amorphous Ga2O3, O atom (bonded to 3 Ga; 3.40 Å from the defect) at an O vacancy (charge +2; the missing O was bonded to 3 Ga; nearest metals Ga at 1.6 Å, Ga at 2.0 Å, Ga at 2.1 Å, Ga at 3.6 Å and Ga at 3.6 Å) by LAK on r²SCAN geometries (remark: such values missed their lab check; a learned potential made the glass; includes a lasting rearrangement of the glass) -> ¹⁷O quadrupolar coupling constant C_Q 4.37 MHz
a-InGaZnO (In:Ga:Zn = 1:2:1), O atom (bonded to 1 In and 2 Ga; 2.49 Å from the defect) at an O vacancy with one H 3.9 Å away (charge -1; as H on metal; the missing O was bonded to 1 In, 2 Ga and 1 Zn; the metals nearest to the vacant site are Ga at 1.8 Å, In at 2.0 Å, In at 2.2 Å, Zn at 2.5 Å and In at 3.2 Å) by r2SCAN (remark: such values missed their lab check; a learned potential made the glass; the structure isn't a minimum in HSE06; metals trap two of the electrons, and in HSE06 such forms are almost never as stable as charge +1) -> ¹⁷O quadrupolar coupling constant C_Q 5.15 MHz, EFG asymmetry parameter η 0.54
non-crystalline Ga-Zn oxide of metal composition Ga:Zn = 2:1, O atom (bonded to 3 Ga; 3.00 Å from the defect) at an O vacancy (charge 0; the missing O was bonded to 2 Ga and 1 Zn; nearest metals Ga at 1.2 Å, Ga at 1.5 Å, Zn at 2.7 Å, Ga at 3.5 Å and Zn at 3.6 Å) by LAK on r²SCAN geometries (remark: such values missed their lab check; a learned potential made the glass; includes a lasting rearrangement of the glass) -> ¹⁷O quadrupolar coupling constant C_Q 5.21 MHz
amorphous In-Ga oxide (In:Ga = 1:2), O atom (bonded to 3 In and 1 Ga; 3.47 Å from the defect) at interstitial H (charge +1; as a hydroxyl; nearest metals Ga at 2.3 Å, In at 2.7 Å, Ga at 3.1 Å, In at 3.3 Å and Ga at 3.3 Å) by r2SCAN (remark: such values missed their lab check; a learned potential made the glass) -> ¹⁷O quadrupolar coupling constant C_Q 3.21 MHz, EFG asymmetry parameter η 0.86
non-crystalline In-Ga oxide of metal composition In:Ga = 1:5, O atom (bonded to 3 Ga; 2.84 Å from the defect) at an O vacancy with one H 3.2 Å away (charge -1; as H on metal; the missing O was bonded to 3 Ga; the metals nearest to the vacant site are Ga at 1.6 Å, In at 1.8 Å, Ga at 2.1 Å, Ga at 3.1 Å and Ga at 3.4 Å) by LAK on r²SCAN geometries (remark: such values missed their lab check; a learned potential made the glass; metals trap two of the electrons, and in HSE06 such forms are almost never as stable as charge +1) -> ¹⁷O quadrupolar coupling constant C_Q 6.39 MHz
non-crystalline Ga-Zn oxide of metal composition Ga:Zn = 1:5, O atom (bonded to 1 Ga and 2 Zn; 3.64 Å from the defect) at interstitial H (charge +1; as a hydroxyl; nearest metals Zn at 2.3 Å, Zn at 2.4 Å, Zn at 2.4 Å, Ga at 2.6 Å and Zn at 3.1 Å) by r2SCAN (remark: such values missed their lab check; a learned potential made the glass; includes a lasting rearrangement of the glass) -> ¹⁷O quadrupolar coupling constant C_Q 4.68 MHz, EFG asymmetry parameter η 0.53
non-crystalline Ga-Zn oxide of metal composition Ga:Zn = 5:1, O atom (bonded to 3 Ga and 1 Zn; 3.75 Å from the defect) at an O vacancy (charge 0; the missing O was bonded to 3 Ga; nearest metals Ga at 1.5 Å, Ga at 1.5 Å, Ga at 2.4 Å, Ga at 2.9 Å and Ga at 3.3 Å) by r2SCAN (remark: such values missed their lab check; a learned potential made the glass) -> ¹⁷O quadrupolar coupling constant C_Q 2.97 MHz, EFG asymmetry parameter η 0.27
non-crystalline Ga-Zn oxide of metal composition Ga:Zn = 1:2, O atom (bonded to 2 Ga and 2 Zn; 3.62 Å from the defect) at interstitial H (charge +1; as a hydroxyl; nearest metals Zn at 2.3 Å, Zn at 2.5 Å, Ga at 2.6 Å, Zn at 2.8 Å and Ga at 2.9 Å) by HSE06 on r²SCAN geometries (remark: such values missed their lab check; a learned potential made the glass; includes a lasting rearrangement of the glass) -> ¹⁷O quadrupolar coupling constant C_Q 2.81 MHz
amorphous In-Ga-Zn oxide (In:Ga:Zn = 1:4:1), O atom (bonded to 2 Ga and 1 Zn; 3.10 Å from the defect) at an O vacancy (charge 0; the missing O was bonded to 3 Ga; nearest metals Ga at 1.5 Å, Ga at 1.6 Å, Ga at 2.6 Å, Ga at 3.5 Å and Zn at 3.5 Å) by HSE06 on r²SCAN geometries (remark: such values missed their lab check; a learned potential made the glass) -> ¹⁷O quadrupolar coupling constant C_Q 4.48 MHz
non-crystalline In-Ga oxide of metal composition In:Ga = 2:1, O atom (neighbours Ga at 1.95 Å (which has 5 O), In at 2.11 Å (6 O), In at 2.22 Å (6 O), In at 2.26 Å (6 O); 2.74 Å from the defect) at interstitial H (charge -1; as H on metal; nearest metals In at 1.9 Å, In at 1.9 Å, Ga at 2.6 Å, In at 3.2 Å and Ga at 3.3 Å) by HSE06 on r²SCAN geometries (remark: such values missed their lab check; a learned potential made the glass; usually not the lowest form at this charge; includes a lasting rearrangement of the glass; the sign means little, as η is near 1) -> ¹⁷O quadrupolar coupling constant C_Q 1.91 MHz, EFG asymmetry parameter η 0.97
amorphous In-Zn oxide (In:Zn = 1:3), O atom (bonded to 1 In and 3 Zn; 2.86 Å from the defect) at an O vacancy with one H 3.2 Å away (charge -1; as H on metal; the missing O was bonded to 4 Zn; the metals nearest to the vacant site are Zn at 1.5 Å, Zn at 1.6 Å, Zn at 2.0 Å, Zn at 2.7 Å and Zn at 3.2 Å) by LAK on r²SCAN geometries (remark: such values missed their lab check; a learned potential made the glass; it may ionize in a larger cell; metals trap two of the electrons, and in HSE06 such forms are almost never as stable as charge +1) -> ¹⁷O quadrupolar coupling constant C_Q 1.39 MHz
non-crystalline In-Ga oxide of metal composition In:Ga = 1:1, O atom (bonded to 1 In and 2 Ga at 1.83 to 2.02 Å), quenched structure 7, no defects by LAK on r²SCAN geometries (remark: such values missed their lab check; a learned potential made the glass) -> ¹⁷O quadrupolar coupling constant C_Q 4.74 MHz
a-InGaZnO (In:Ga:Zn = 2:1:3), O atom (bonded to 2 In and 1 Ga; 3.54 Å from the defect) at interstitial H (charge +1; as a hydroxyl; nearest metals Zn at 2.4 Å, In at 2.5 Å, Zn at 2.7 Å, In at 2.7 Å and Ga at 3.0 Å) by LAK on r²SCAN geometries (remark: such values missed their lab check; a learned potential made the glass; includes a lasting rearrangement of the glass) -> ¹⁷O quadrupolar coupling constant C_Q 4.98 MHz
non-crystalline In-Zn oxide of metal composition In:Zn = 1:2, O atom (bonded to 2 In and 2 Zn; 2.44 Å from the defect) at an O vacancy holding one H (charge +1; as H on metal; the missing O was bonded to 2 In and 2 Zn; nearest metals Zn at 1.9 Å, In at 2.0 Å, Zn at 2.3 Å, In at 2.4 Å and Zn at 3.3 Å) by LAK on r²SCAN geometries (remark: such values missed their lab check; a learned potential made the glass) -> ¹⁷O quadrupolar coupling constant C_Q -1.54 MHz
a-InGaZnO (In:Ga:Zn = 3:2:1), O atom (bonded to 1 In and 2 Ga; 2.75 Å from the defect) at an O vacancy holding one H (charge -1; as H on metal; the missing O was bonded to 2 In and 2 Ga; nearest metals Ga at 1.7 Å, Ga at 1.9 Å, In at 2.9 Å, In at 3.4 Å and In at 3.4 Å) by r2SCAN (remark: such values missed their lab check; a learned potential made the glass; it may ionize in a larger cell; metals trap two of the electrons, and in HSE06 such forms are almost never as stable as charge +1; includes a lasting rearrangement of the glass) -> ¹⁷O quadrupolar coupling constant C_Q 4.43 MHz, EFG asymmetry parameter η 0.64
non-crystalline In-Zn oxide of metal composition In:Zn = 1:5, O atom (bonded to 1 In and 3 Zn; 2.94 Å from the defect) at an O vacancy holding two H (charge 0; as two H on metals; the missing O was bonded to 4 Zn; nearest metals Zn at 1.7 Å, Zn at 2.0 Å, Zn at 2.1 Å, Zn at 2.6 Å and In at 3.1 Å) by HSE06 on r²SCAN geometries (remark: such values missed their lab check; a learned potential made the glass) -> ¹⁷O quadrupolar coupling constant C_Q -1.96 MHz
non-crystalline In-Zn oxide of metal composition In:Zn = 2:1, O atom (bonded to 2 In and 1 Zn; 1.67 Å from the defect) at interstitial H (charge -1; as a hydroxyl; nearest metals Zn at 2.5 Å, Zn at 2.6 Å, In at 2.7 Å, In at 2.8 Å and In at 2.9 Å) by HSE06 on r²SCAN geometries (remark: such values missed their lab check; a learned potential made the glass; metals trap two of the electrons, and in HSE06 such forms are almost never as stable as charge +1; includes a lasting rearrangement of the glass) -> ¹⁷O quadrupolar coupling constant C_Q 4.15 MHz
a-InGaZnO (In:Ga:Zn = 5:1:3), O atom (bonded to 3 In and 1 Zn at 2.14 to 2.19 Å), quenched structure 6, no defects by r²SCAN with semicore states (remark: such values missed their lab check; a learned potential made the glass) -> ¹⁷O quadrupolar coupling constant C_Q -2.68 MHz
a-InGaZnO (In:Ga:Zn = 4:1:1), O atom (bonded to 4 In at 2.08 to 2.47 Å), quenched structure 7, no defects by r²SCAN with semicore states (remark: such values missed their lab check; a learned potential made the glass) -> ¹⁷O quadrupolar coupling constant C_Q -2.46 MHz
a-InGaZnO (In:Ga:Zn = 3:1:1), O atom (bonded to 3 In; 2.98 Å from the defect) at interstitial H (charge -1; as a hydroxyl; nearest metals Zn at 2.6 Å, In at 2.9 Å, In at 2.9 Å, Ga at 3.0 Å and In at 3.1 Å) by HSE06 on r²SCAN geometries (remark: such values missed their lab check; a learned potential made the glass; it may ionize in a larger cell; metals trap two of the electrons, and in HSE06 such forms are almost never as stable as charge +1) -> ¹⁷O quadrupolar coupling constant C_Q 6.23 MHz
non-crystalline Ga-Zn oxide of metal composition Ga:Zn = 1:1, O atom (bonded to 1 Ga and 2 Zn; 3.13 Å from the defect) at an O vacancy (charge 0; the missing O was bonded to 2 Ga and 1 Zn; nearest metals Ga at 1.6 Å, Zn at 1.7 Å, Ga at 2.8 Å, Zn at 3.0 Å and Ga at 3.2 Å) by HSE06 on r²SCAN geometries (remark: such values missed their lab check; a learned potential made the glass) -> ¹⁷O quadrupolar coupling constant C_Q 5.88 MHz
a-InGaZnO (In:Ga:Zn = 1:3:6), O atom (bonded to 1 In, 1 Ga and 1 Zn at 1.83 to 2.06 Å), quenched structure 8, no defects by LAK on r²SCAN geometries (remark: such values missed their lab check; a learned potential made the glass) -> ¹⁷O quadrupolar coupling constant C_Q 4.06 MHz
a-InGaZnO (In:Ga:Zn = 2:3:1), O atom (bonded to 2 In and 1 Ga; 2.66 Å from the defect) at interstitial H (charge -1; as a hydroxyl; nearest metals Zn at 2.4 Å, Ga at 2.6 Å, In at 2.7 Å, In at 2.8 Å and Ga at 3.0 Å) by HSE06 on r²SCAN geometries (remark: such values missed their lab check; a learned potential made the glass; it may ionize in a larger cell; metals trap two of the electrons, and in HSE06 such forms are almost never as stable as charge +1) -> ¹⁷O quadrupolar coupling constant C_Q 5.39 MHz
amorphous In-Ga-Zn oxide (In:Ga:Zn = 10:1:1), O atom (bonded to 4 In; 3.58 Å from the defect) at interstitial H (charge +1; as a hydroxyl; nearest metals In at 2.8 Å, In at 2.9 Å, In at 2.9 Å, In at 3.0 Å and In at 3.0 Å) by HSE06 on r²SCAN geometries (remark: such values missed their lab check; a learned potential made the glass; includes a lasting rearrangement of the glass) -> ¹⁷O quadrupolar coupling constant C_Q 2.35 MHz
non-crystalline In-Ga oxide of metal composition In:Ga = 3:1, O atom (bonded to 2 In and 1 Ga; 3.74 Å from the defect) at an O vacancy holding one H (charge -1; as H on metal; the missing O was bonded to 3 In and 1 Ga; nearest metals In at 1.9 Å, In at 2.0 Å, Ga at 2.1 Å, In at 2.7 Å and Ga at 3.7 Å) by HSE06 on r²SCAN geometries (remark: such values missed their lab check; a learned potential made the glass; it may ionize in a larger cell; metals trap two of the electrons, and in HSE06 such forms are almost never as stable as charge +1; the sign means little, as η is near 1) -> ¹⁷O quadrupolar coupling constant C_Q -3.59 MHz
In2O3 with an amorphous structure, O atom (bonded to 4 In; 2.74 Å from the defect) at an O vacancy with one H 3.8 Å away (charge -1; as H on metal; the missing O was bonded to 3 In; the metals nearest to the vacant site are In at 1.8 Å, In at 1.9 Å, In at 2.2 Å, In at 3.5 Å and In at 3.5 Å) by HSE06 on r²SCAN geometries (remark: such values missed their lab check; a learned potential made the glass; it may ionize in a larger cell; metals trap two of the electrons, and in HSE06 such forms are almost never as stable as charge +1) -> ¹⁷O quadrupolar coupling constant C_Q -2.86 MHz
a-InGaZnO4 obtained at a quenching rate of 270 K ps⁻¹, O atom (bonded to 1 In, 1 Ga and 1 Zn; 3.60 Å from the defect) at interstitial H (charge +1; as a hydroxyl; nearest metals Zn at 2.6 Å, In at 2.6 Å, In at 2.7 Å, Zn at 2.9 Å and Ga at 3.2 Å) by HSE06 on r²SCAN geometries (remark: such values missed their lab check; a learned potential made the glass; includes a lasting rearrangement of the glass) -> ¹⁷O quadrupolar coupling constant C_Q 5.48 MHz
non-crystalline In-Zn oxide of metal composition In:Zn = 5:1, O atom (bonded to 3 In; 3.91 Å from the defect) at interstitial H (charge -1; as H on metal; nearest metals In at 1.8 Å, In at 2.2 Å, In at 2.8 Å, In at 3.0 Å and In at 3.3 Å) by LAK on r²SCAN geometries (remark: such values missed their lab check; a learned potential made the glass; the structure isn't a minimum in HSE06; usually not the lowest form at this charge) -> ¹⁷O quadrupolar coupling constant C_Q 4.49 MHz
amorphous In-Ga-Zn oxide (In:Ga:Zn = 3:1:2), O atom (bonded to 1 In, 2 Ga and 1 Zn; 3.99 Å from the defect) at interstitial H (charge +1; as a hydroxyl; nearest metals In at 2.4 Å, In at 2.4 Å, Ga at 2.4 Å, Zn at 2.6 Å and Zn at 3.2 Å) by r2SCAN (remark: such values missed their lab check; a learned potential made the glass) -> ¹⁷O quadrupolar coupling constant C_Q -2.80 MHz, EFG asymmetry parameter η 0.56